Simulation summary

Calculations on a two-dimensional structure of NbSe5 (Cmcm) (3 layers) with r²SCAN yield an electronic density of states near the Fermi level (within about 0.2 eV) of 0.305 states/eV per atom.
With HSE06, we obtain for PtIr4V5 (P4/mmm) an electronic density of states near the Fermi level (within about 0.2 eV) of 0.747 states/eV per atom.
Calculations on Pd3Pt4Sb (I4/mmm) with PBEsol yield an electronic density of states near the Fermi level (within about 0.2 eV) of 1.042 states/eV per atom, a modulus of rigidity (Hill average) of 51.65 GPa, an E_VRH of 143.9 GPa, an elastic stiffness coefficient c11 of 269.5 GPa, an elastic stiffness coefficient c12 of 204.0 GPa and an elastic stiffness coefficient c13 of 204.5 GPa.
Calculations on CuPd2 (I4/mmm) with HSE06 yield an electronic density of states near the Fermi level (within about 0.2 eV) of 0.441 states/eV per atom and a mean magnitude of the group velocity on the Fermi surface of 6.915 10⁵ m/s.
Calculations on the (0001) surface of AgCu8 (R-3) (6.3 Å film) with SOGGA yield an electronic density of states near the Fermi level (within about 0.2 eV) of 0.292 states/eV per atom.
With rev-vdW-DF2, we obtain for a (10-10)-oriented surface of PtPdSb2 (P-3m1) (14.3 Å film) an electronic density of states near the Fermi level (within about 0.2 eV) of 0.412 states/eV per atom.
Calculations on a (101) thin film of InAg2 (about 8 Å thick ({610} on the underlying cubic axes), with Sn for the outermost In) with HISS (remark: doubtful) yield an electronic density of states near the Fermi level (within about 0.2 eV) of 0.293 states/eV per atom.
With r2SCAN+SOC, we obtain for CuPt2 (I4/mmm) an electronic density of states near the Fermi level (within about 0.2 eV) of 0.956 states/eV per atom and a mean magnitude of the group velocity on the Fermi surface of 3.732 10⁵ m/s.